Calculated properties

- Cu17ZnP9 (I-4m2), (211) surface: DFT (r2SCAN) specific surface energy 0.95 J/m2
- KBa4AuS4 (I4/mmm), neutral S vacancy: DFT (r2SCAN) net magnetic moment of the vacancy supercell relative to the pristine supercell 0.39 μ_B
- Ti₈C₂N₃ (No. 12): DFT (r2SCAN) formation enthalpy -1.32 eV per atom
- AlSc₅Lu₆O₁₈ (No. 8), (130) surface plane: DFT (r2SCAN) specific surface energy 1.21 J/m2